Simulation summary

Q: What does GGA-PBEsol give for the (110) surface of Sr4Mg3Al (P4/mmm) (5.7 Å film)?
A: The work function Φ is 2.7 eV.

Task: estimate the MS-PBEl result for Zr4VN4 (I4/m).
Answer: near-Fermi-level density of states (DOS, window half-width ≈ 0.2 eV) 0.376 states/eV per atom

Q: What does PBEsol+SOC give for Fe2Ir3Zn (P4/mmm)?
A: The net magnetic moment μ is 0.6 μ_B/atom.

Task: estimate the HSEsol result for neutral Vac_Ru (site 1 of 3) in orthorhombic CoRu5MoW (Amm2) (periodic cell with 32 atoms).
Answer: near-Fermi-level density of states (DOS, window half-width ≈ 0.4 eV) 0.629 states/eV per atom

Q: What does PET-OMat-S (machine-learned potential) give for the (100) facet of tetragonal InCuPd2 (I4/mmm) (film 6.1 angstroms in thickness)?
A: The surface formation energy is 1.2 J/m².

Task: estimate the PET-OMat-S (machine-learned potential) result for monoclinic Hg3BeTe3S (Pm).
Answer: ΔHf -0.2 eV per atom

Task: estimate the GGA-PBEsol result for H_O (site 3 of 4) in beta-distrontium silicate (P21/c) (1 out of 16).
Answer: total magnetic moment per cell 1 Bohr magnetons and largest local magnetic moment (spin contribution) 0.119 Bohr magnetons

Q: What does DFT-LDA give for the (101) facet of tetragonal ZnCr4V5 (P4/mmm) (film 8.6 angstroms in thickness)?
A: The calculated energy gap is 0.0 eV.

Q: What does HSE give for a neutral Zn-on-Sn antisite in ZnGa2SnN4 (I-4) (40-atom cell) (remark: doubtful: the run may have ended in a false, metastable or unconverged electronic or spin state)?
A: The calculated E_LUMO − E_HOMO is 0.000 eV.

Task: estimate the SevenNet-l3i5 (machine-learned potential) result for neutral F_i in orthorhombic AlScMgO4 (Imma) (28-site supercell, all Δμ = 0 relative to the elemental phases).
Answer: formation energy 0.6 eV

Task: estimate the vdW-DF-C09 result for Nb4CoAs (P4/mcc) (remark: doubtful: it includes the strain energy of another functional's geometry).
Answer: ΔHf -0.3 eV per atom

Task: estimate the HSE result for cubic BiInRbCsI6 (F-43m).
Answer: calculated energy gap 0.9 eV

Q: What does HSE give for N_As in orthorhombic Al3PAsSb (C222) (8.33% N-doped)?
A: The length of lattice vector a is 5.738 Å, the b is 17.20 Å, the unit-cell parameter c is 5.721 Å, the ⟨d⟩ from the doped site to its 4 NNs is 2.024 Å and the change in average atomic volume is -2.112 %.

Q: What does r²SCAN+SOC give for tetragonal GaAuSe2 (P42/m)?
A: The effective mass of electrons is 0.89 m_0.

Task: estimate the HSE result for neutral Vac_Te in a sheet of SnTeS4 (periodic cell with 36 atoms).
Answer: electron affinity 6.2 eV

Task: estimate the HSE result for the (100) facet of tetragonal MoNb5Ti2 (I4/mmm) (film 11.4 angstroms in thickness) (remark: doubtful: it includes the strain energy of another functional's geometry).
Answer: surface formation energy 2.2 J/m²